HISS predicts that V_Si near the SiO<sub>2</sub>/Si(111) interface (0.7 Å on the Si side of interface 2, site with 1 O and 3 Si bonded neighbours) (remark: one site in one model; one charge is only metastable; a nearby site is lower; a lower state of another sort isn't counted; the defect moves or rebonds away from this site; the same calculation in HSE06 missed its lab check) has a +2/+1 trap level above the silicon valence band edge of -0.57 eV.
TASK predicts that interstitial O near the interface of Hf0.5Zr0.5O2/SiO2 on Si(001) (0.3 Å into the amorphous Hf0.5Zr0.5O2 from interface 2, the first interface of SiO2 with Hf0.5Zr0.5O2, bonded to 1 Hf + 1 O + 1 Zr at charge 0, bonded to 1 Si + 1 Zr at charge -2) (remark: one site in one model; one charge is only metastable; the defect moves or rebonds away from this site; the same calculation in HSE06 missed its lab check) has a 0/-2 trap level above the silicon valence band edge of -1.52 eV.
HISS predicts that a near-interface O vacancy with incorporated S in the HfO<sub>2</sub>/Si(001) stack (0.3 Å deep in a-HfO<sub>2</sub> from interface 1 (top (001) surface of Si)) (remark: one site in one model; a metastable level in HSE06; the same calculation in HSE06 missed its lab check) has a +1/0 trap level above the silicon valence band edge of 0.35 eV.
TASK gives a near-interface V_O–H complex for HfO<sub>2</sub>/SiO<sub>2</sub> on Si(001) in model 2 (top interface SiO<sub>2</sub>/Si(001), no. 1, 0.0 Å on the Si side) (remark: one site in one model; a metastable level in HSE06; the same calculation in HSE06 missed its lab check) a +1/0 trap level above the silicon valence band edge of 0.84 eV and a 0/-1 trap level above the silicon valence band edge of 0.33 eV.
TASK predicts that O_i in the interfacial region of Si<sub>2</sub>N<sub>2</sub>O on Si(001) (d = 1.8 Å into Si from interface 2, 2-fold Si coordination for q = 0, 2-fold for q = -2) (remark: one site in one model; one charge is only metastable; the same calculation in HSE06 missed its lab check) has a 0/-1 trap level above the silicon valence band edge of 3.56 eV and a 0/-2 trap level above the silicon valence band edge of 2.03 eV.
r2SCAN gives V_Si near the Si<sub>3</sub>N<sub>4</sub>/Si(111) interface (7.0 Å into Si from interface 1, 4-fold Si-coordinated site) (remark: one site in one model; one charge is only metastable; a nearby site is lower; a lower state of another sort isn't counted; not converged with the cell's size; the same calculation in HSE06 missed its lab check) a -1/-2 trap level above the silicon valence band edge of 0.92 eV.
HSE06 gives an O vacancy with added F near the interface of Si4O5N2 on Si(001) (0.6 Å into the amorphous Si4O5N2 from interface 1) (remark: one site in one model; this method missed its lab check) a +1/0 trap level above the silicon valence band edge of 0.45 eV and a 0/-1 trap level above the silicon valence band edge of 0.60 eV.
HSE06 gives Te on Si's site near the interface of pseudomorphic Si0.75Ge0.25 on Si(001) (2.0 Å into Si from interface 1, 4-fold Si-coordinated site) (remark: one site in one model; this method missed its lab check) a +1/0 trap level above the silicon valence band edge of 1.00 eV and an E<sub>CBM</sub>(Si) − ε(+1/0) of 0.13 eV.